1. substitutional Ge_Zr defect at the (010) 180° domain wall of Pca2_1 ZrO₂, with the tetragonal pattern reversed and the polar layers in register, which is locally Pbca, charge 0, defect at (0, 0, 0) of the non-polar parent's cell, one defect per 54 Å² of wall, wall moving with oxygen crossing the cation plane: r2SCAN+rVV10 (remark: not checked against measurements) domain-wall step barrier through the defect, easier direction 0.449 eV, barrier to the wall stepping through the defect in the less favorable direction 0.838 eV, ΔE_barrier for the DW to pass the defect, overall, easier direction 1.062 eV, overall activation energy for the domain wall to cross the defect, harder direction 1.062 eV, DW migration barrier, defect-free, same wall area 0.656 eV